Calculated properties

Nb8Ag (I4/mmm), +0.5% biaxial strain in the (001) plane
functional: r2SCAN meta-GGA
strain perpendicular to the (001) plane: -0.537 %